Simulation summary

P21/c-phase HfO<sub>2</sub> with an uncompensated oxygen-vacancy concentration of 1.56% of oxygen sites, epitaxially matched to polar-phase (001) at -2% in-plane biaxial strain, oriented to minimize its own energy, Hf<sub>32</sub>O<sub>63</sub> cell / r2SCAN+rVV10 (remark: not checked against measurements) / smallest of the three pseudocubic lattice parameters: 4.916 angstrom / intermediate pseudocubic lattice constant: 5.125 angstrom / longest pseudocubic axis: 5.320 angstrom
tetragonal P42/nmc phase of HfO<sub>2</sub> with 6.25% Ce on cation sites, the dopants filling neighbouring cation planes one after another, planes normal to the polar phase's c axis, no external stress, supercell composition Hf<sub>30</sub>Ce<sub>2</sub>O<sub>64</sub> / DFT-LDA / smallest of the three pseudocubic lattice parameters: 5.026 angstrom / intermediate pseudocubic lattice constant: 5.029 angstrom / longest pseudocubic axis: 5.116 angstrom
t-HfO<sub>2</sub>:Cd (P42/nmc) with 6.25% Cd on the cation sublattice and 3.12% charge-compensating V_O on the O sublattice, fully relaxed Hf<sub>30</sub>Cd<sub>2</sub>O<sub>62</sub> supercell, one special quasi-random structure / HSE (remark: not checked against measurements; the tetragonal cell is distorted, and is tetragonal only on average) / smallest of the three pseudocubic lattice parameters: 5.099 angstrom / intermediate pseudocubic lattice constant: 5.100 angstrom / longest pseudocubic axis: 5.147 angstrom
antipolar Pbca phase of Hf<sub>0.5</sub>Zr<sub>0.5</sub>O<sub>2</sub> with 6.25% Ti substitution on the cation sublattice, 0% biaxial strain relative to the polar phase's (111) plane, lowest-energy orientation for this phase, one Hf<sub>15</sub>Zr<sub>15</sub>Ti<sub>2</sub>O<sub>64</sub> SQS cell / DFT-LDA (remark: not checked against measurements) / smallest of the three pseudocubic lattice parameters: 4.957 angstrom / intermediate pseudocubic lattice constant: 5.002 angstrom / longest pseudocubic axis: 5.182 angstrom
monoclinic Hf<sub>0.5</sub>Zr<sub>0.5</sub>O<sub>2</sub>, space group P21/c, doped with gadolinium (12.5% of cation sites) and containing 3.12% compensating oxygen vacancies, +2% biaxial strain relative to the polar phase's (111) plane, lowest-energy orientation for this phase, one Hf<sub>14</sub>Zr<sub>14</sub>Gd<sub>4</sub>O<sub>62</sub> SQS cell / r²SCAN (remark: not checked against measurements) / smallest of the three pseudocubic lattice parameters: 5.041 angstrom / intermediate pseudocubic lattice constant: 5.183 angstrom / longest pseudocubic axis: 5.355 angstrom
tetragonal (P42/nmc) ZrO2 with Sn on 3.12% of the cation sites and uncompensated vacancies on 3.12% of the O sites, stress-free, one quasi-random Zr31SnO62 cell / r2SCAN+rVV10 (remark: not checked against measurements) / smallest of the three pseudocubic lattice parameters: 5.084 angstrom / intermediate pseudocubic lattice constant: 5.086 angstrom / longest pseudocubic axis: 5.202 angstrom
t-HfO<sub>2</sub>:Al (P42/nmc) with 6.25% Al on the cation sublattice and 1.56% charge-compensating V_O on the O sublattice, +1% biaxial strain relative to the polar phase's (001) plane, lowest-energy orientation for this phase, one Hf<sub>30</sub>Al<sub>2</sub>O<sub>63</sub> SQS cell / DFT-LDA (remark: not checked against measurements; the tetragonal cell is distorted, and is tetragonal only on average) / smallest of the three pseudocubic lattice parameters: 4.979 angstrom / intermediate pseudocubic lattice constant: 5.008 angstrom / longest pseudocubic axis: 5.218 angstrom
monoclinic (P21/c) ZrO2 with Nb on 3.12% of the cation sites and N on 1.56% of the anion sites, stress-free, one quasi-random Zr31NbO63N cell / DFT-LDA (remark: not checked against measurements) / smallest of the three pseudocubic lattice parameters: 5.082 angstrom / intermediate pseudocubic lattice constant: 5.174 angstrom / longest pseudocubic axis: 5.243 angstrom